Q: What does ωB97M-V/SMD//B3LYP-D4 give for the third transition state in the aqueous cleavage of the Nb-O bond of NbO(OH)2-ONbO(OH)2 (a cluster model of Nb2O5) by H2O2, with the O-O bond of H2O2 kept intact (3 further explicit waters, etchant at 1 mol/L, a path on which the metal first binds the new group; at this point: H transfer)?
A: The Nb-O Wiberg bond order (bond to the leaving group) is 0.17, the intrinsic atomic orbital partial charge on the central niobium atom is 1.81 e and the partial charge on the leaving oxygen from intrinsic atomic orbital analysis is -0.81 e.